DFT results

compound & space group & theory & calculated band gap [eV] \\
\hline
MoTeSe & Pnma & rev-vdW-DF2 & 0.77 \\